Q: What does r2SCAN (our DFT code, on a learned potential's structure, mesh ang: 45) give for a (100) twist grain boundary (Σ = 5) in copper with a monovacancy on the large-volume site?
A: The ΔE_seg per defect is -0.76 eV and the grain-boundary energy γGB is 1.027 J/m².

Task: estimate the r2SCAN (our DFT code, on a learned potential's structure) result for a Σ17(223) grain boundary in Cu with S in hole 1 and C in hole 3 and its roomy atom taken out and S for its tight atom.
Answer: specific GB resistivity γ 1.251 fΩ m²

Q: What does r2SCAN (our DFT code, on a learned potential's structure, grain ang: 14, mesh ang: 24, relaxed ang: 10) give for a Σ5 (210) boundary in iridium containing a substitutional chlorine impurity at the expanded site?
A: The ΔE_seg per defect is -2.31 eV.

Q: What does CCSD(T) (Psi4, jul-cc-pV(D+d)Z) give for the HF + (H3C)3Si-OCH3 reaction?
A: The reaction energy is -0.445 eV.

Q: What does the mean of r2SCAN and BEEF-vdW give for chemisorbed oxygen on Ti(0001) dosed at 300 K with 36.5 L of O2 (remark: a bulk oxide is more stable)?
A: The E_ads of the last O atoms is -4.48 eV and the average O adsorption energy is -5.54 eV.

Task: estimate the the mean of r2SCAN and BEEF-vdW result for an oxygen adlayer on an Ir(111) slab at +2% strain with the second metal layer replaced by Ru.
Answer: ΔE_ads(O, θ = 1/4 ML) -1.62 eV, incremental adsorption energy of O from 1/4 to 1/2 ML coverage -1.05 eV, differential O adsorption energy from 1/2 to 1 ML -0.3 eV, change in surface work function upon adsorption of 1/4 ML 0.09 eV, out-of-plane O vibration frequency at 1/4 monolayer 469 cm^-1 and swap energy of the two topmost layers of the oxygen-covered surface -0.20 eV per atom

Task: estimate the LDA (CP2K, unrelaxed, basis: double-ζ polarised, mesh ang: 28, transmission mesh ang: 130) result for a Σ3(111) grain boundary in Ir with Si for its roomy atom, in a 2-fold cell.
Answer: specific GB resistivity γ 0.712 fΩ m²

Task: estimate the r2SCAN (VASP, relaxed, force limit: 0.025) result for the H jump between two O neighbors of Si⁴⁺ at a thick (001) Si/SiO2 interface (structure D, around site 16, Si-O-Si = 131° and 139°).
Answer: net energy change on hopping 0.610 eV

Task: estimate the r²SCAN result for the second structural variant of the Σ9(114) W boundary with Cl segregated to the spacious substitutional site.
Answer: ΔE_seg per defect -2.54 eV and GB expansion eGB 0.808 Å

Task: estimate the HSE06 (VASP, on a learned potential's structure, mesh: 2) result for the diffusion step of B along the Si⁰–Si³⁺–S linkage (S-for-O substitution, charge +1) at the interface between (110) silicon and SiO2 (entry 1 of model E, Si–Si distance 2.34 Å, Si–O–Si angle 115°) subjected to -3.0% strain.
Answer: net energy change on hopping -0.300 eV

Q: What does CCSD(T) at the basis limit give for the insertion of Si(NH2)(SiH3) into H3Si-OH?
A: The entrance-channel well depth is 11.22 kJ mol⁻¹, the insertion barrier height is 13.20 kJ mol⁻¹ and the net energy change from reactants to products is -162.74 kJ mol⁻¹.

Task: estimate the HSE result for the C hop via Si2+–O–Si4+ (Si(110)/SiO2 interface, model A, crossing 2, θ(Si–O–Si) = 128°, ε = -0.1%).
Answer: Em 1.03 eV